Simulation summary

Task: estimate the DFT (r2SCAN) result for Zn₂Cu₃Sr [Cmcm].
Answer: ρλ along the worst axis 24.1 ×10⁻¹⁶ Ω m²

Task: estimate the DFT (r2SCAN) result for Pd₇Mn [Cmmm].
Answer: mean Bader effective charge Q_B of Mn 0.98 e and mean Bader effective charge Q_B of Pd -0.14 e

Task: estimate the r2SCAN + spin-orbit coupling result for CoMoP [Pnma].
Answer: magnetocrystalline anisotropy energy per unit volume 0.091 MJ/m³ and E_MCA 0.020 meV per magnetic atom

Task: estimate the r2SCAN + spin-orbit coupling result for NbNaOBr₄ [C2].
Answer: spin-orbit-induced spin splitting in the valence band 3 meV and spin-splitting energy ΔE (CB) 16 meV

Task: estimate the DFT (r2SCAN) result for PuPt2In7 [I4/mmm].
Answer: density of states at the Fermi energy including spin-orbit interaction 0.63 per eV per atom

Task: estimate the DFT (r2SCAN) result for CuZrSi [P4/nmm].
Answer: imaginary dielectric function ε_2 (interband only) at 0.5 eV 16, imaginary dielectric function ε_2 (interband only) at 0.75 eV 26, imaginary dielectric function ε_2 (interband only) at 1 eV 11, imaginary dielectric function ε_2 (interband only) at 1.25 eV 17, imaginary dielectric function ε_2 (interband only) at 1.5 eV 15 and imaginary dielectric function ε_2 (interband only) at 2 eV 17

Task: estimate the DFT (r2SCAN) result for Ru₂VSc [Fm-3m].
Answer: imaginary dielectric function ε_2 (interband only) at 0.5 eV 70, imaginary dielectric function ε_2 (interband only) at 0.75 eV 43, imaginary dielectric function ε_2 (interband only) at 1 eV 34, imaginary dielectric function ε_2 (interband only) at 1.25 eV 41, imaginary dielectric function ε_2 (interband only) at 1.5 eV 42 and imaginary dielectric function ε_2 (interband only) at 2 eV 35

Q: What does DFT (r2SCAN) give for LaCaBa₂ [P4mm]?
A: The reflectance (λ = 450 nm) is 52 %, the reflectance (λ = 550 nm) is 57 %, the reflectance (λ = 633 nm) is 56 % and the reflectance (λ = 650 nm) is 56 %.

Q: What does r2SCAN+rVV10 give for C₆H₁₆Cl₄N₄Pt [P2₁/c]?
A: The formation energy from the elements is -0.4 eV per atom.

Q: What does r2SCAN+rVV10 give for SrS₂O₆ [R3]?
A: The bulk modulus K is 11 GPa.

Q: What does DFT (r2SCAN) give for Bi₂Pd₉Y [P4/mmm]?
A: The elastic constant C11 is 195 GPa, the elastic constant C12 is 109 GPa, the elastic constant C13 is 117 GPa, the elastic constant C33 is 188 GPa, the elastic constant C44 is 57.3 GPa and the elastic constant C66 is 46.9 GPa.

Task: estimate the DFT (r2SCAN) result for Pd8Sb [I4/mmm].
Answer: bulk modulus K 177 GPa

Q: What does hybrid DFT (HSE06) give for PuCeCs₂Se₄ [P2/m]?
A: The theoretical smallest valence-to-conduction band separation at the same k-point is 2.47 eV.

Q: What does r2SCAN+rVV10 give for C₁₁H₁₉Cl₄N₃O₂Sn [P-1]?
A: The mean Bader effective charge Q_B of N is -1.23 e, the mean Bader effective charge Q_B of H is 0.08 e, the mean Bader effective charge Q_B of Sn is 2.25 e, the mean Bader effective charge Q_B of C is 0.44 e, the mean Bader effective charge Q_B of O is -1.23 e and the mean Bader effective charge Q_B of Cl is -0.62 e.

Task: estimate the DFT (r2SCAN) result for Pd3Sn2P [Cmc21].
Answer: d_NN(Pd–P) 2.41 angstrom and d_NN(Pd–Sn) 2.66 angstrom

Task: estimate the r2SCAN+rVV10 result for Nb₂S₂IBr [Imm2].
Answer: electric field gradient V_zz at I -17.0 ×10²¹ V/m², η of the EFG at I 0.15, modulus of the iodine nuclear quadrupole coupling e²Qq/h 283 MHz, highest-frequency I NQR line 84.6 MHz, electric field gradient V_zz at Br -12.8 ×10²¹ V/m² and η of the EFG at Br 0.06

Q: What does DFT (r2SCAN) give for MnGaSi [I4/mmm]?
A: The reflectance (λ = 450 nm) is 43 %, the reflectance (λ = 550 nm) is 42 %, the reflectance (λ = 633 nm) is 37 % and the reflectance (λ = 650 nm) is 37 %.

Q: What does DFT (r2SCAN) give for Pt₆Ni₂Nb [C2/m]?
A: The bulk modulus K is 244 GPa.

Task: estimate the hybrid DFT (HSE06) result for Tl₆SeS₂ [C2/m].
Answer: theoretical band gap E_g 0.0 eV

Task: estimate the r2SCAN+rVV10 result for Bi₆AuPt [R-3].
Answer: V/N 28 Å³/atom

Task: estimate the DFT (r2SCAN) result for BaAuGe [P63/mmc].
Answer: ω_p 4.33 eV, root mean square (RMS) electron velocity on the Fermi surface 5.16 ×10⁵ m/s, resistivity–mean free path product (ρλ) 16.3 ×10⁻¹⁶ Ω m², lowest plasma frequency ω_p 1.61 eV, largest principal plasma frequency 5.18 eV and product of bulk resistivity and mean free path (ρ_0λ) along the optimal axis 11.9 ×10⁻¹⁶ Ω m²

Q: What does DFT (r2SCAN) give for KH₃PO₃F [P2₁/c]?
A: The average QTAIM atomic volume of K is 20.1 Å^3, the average QTAIM atomic volume of H is 4.2 Å^3, the average QTAIM atomic volume of P is 3.8 Å^3, the average QTAIM atomic volume of O is 18.3 Å^3 and the average QTAIM atomic volume of F is 18.6 Å^3.

Task: estimate the DFT (r2SCAN) result for Al₅Mo [P6₃22].
Answer: mean Bader effective charge Q_B of Mo -1.98 e and mean Bader effective charge Q_B of Al 0.40 e

Q: What does r2SCAN shifted to the HSE06 gap give for Dy₂NdK₃O₆ [C2/m]?
A: The refractive index extrapolated to infinite wavelength is 1.82, the ion-clamped dielectric constant is 3.30, the n at 589 nm is 1.85, the birefringence in the long-wavelength limit is 0.080, the birefringence value (Δn) at λ = 589 nm is 0.087 and the Abbe number (ν_d) is 40.

Task: estimate the DFT (r2SCAN) result for Zn₃Au₄Cr [R-3m].
Answer: per-atom electron population of the occupied Cr(3d) states 5.1, occupied Cr 3d band centre relative to E_F -1.79 eV, per-atom electron population of the occupied Au(5d) states 9.8, occupied Au 5d band centre relative to E_F -5.09 eV, per-atom electron population of the occupied Zn(3d) states 10 and occupied Zn 3d band centre relative to E_F -7.85 eV

Q: What does r2SCAN + spin-orbit coupling give for VAgK₂Se₄ [Fddd]?
A: The spin-orbit-induced spin splitting in the valence band is 0.00 meV, the valence-band spin-splitting constant is 0.00 eV Å, the spin-splitting energy ΔE (CB) is 0.00 meV and the CB spin-splitting coefficient α is 0.00 eV Å.

Task: estimate the DFT (r2SCAN) result for Au₆MgCa₃Ge₄ [Imm2].
Answer: reflectance (λ = 450 nm) 53 %, reflectance (λ = 550 nm) 50 %, reflectance (λ = 633 nm) 50 % and reflectance (λ = 650 nm) 50 %

Task: estimate the r2SCAN shifted to the HSE06 gap result for inverse spinel SnZn₂O₄ [Imma].
Answer: refractive index for 589 nm light polarised parallel to the a-axis 1.95, n (E ∥ b, λ = 589 nm) 1.98 and refractive index for 589 nm light polarised parallel to the c-axis 1.98
Experimentally, SnZn2O4 (Fd-3m) has a refractive index of 2.

Q: What does DFT (r2SCAN) give for Ba₄Ge₂O [P2₁/m] (remark: elastically unstable)?
A: The volumetric mass density is 4.84 g/cm3.

Q: What does r2SCAN+U give for V₂PuRb₃O₈ [P-3m1]?
A: The spin splitting between the valence band edges is 2.38 eV and the conduction band edge splitting ΔE_c between spin channels is 0.23 eV.

Q: What does r2SCAN+rVV10 give for C₁₂H₈O₃ [P-1]?
A: The per-atom electron population of the occupied C(2p) states is 2.6, the carbon 2p band centre (filled states only, valence band top at zero) is -5.29 eV, the per-atom electron population of the occupied H(1s) states is 0.7, the hydrogen 1s band centre (filled states only, valence band top at zero) is -5.88 eV, the per-atom electron population of the occupied O(2p) states is 4.2 and the oxygen 2p band centre (filled states only, valence band top at zero) is -4.98 eV.

Q: What does DFT (r2SCAN) give for AuY₂Ge [Amm2]?
A: The Y 4d partial density of states at the Fermi level per eV per Y atom is 0.42, the Au 5d partial density of states at the Fermi level per eV per Au atom is 0.044, the Ge 4s partial density of states at the Fermi level per eV per Ge atom is 0.006 and the Ge 4p partial density of states at the Fermi level per eV per Ge atom is 0.077.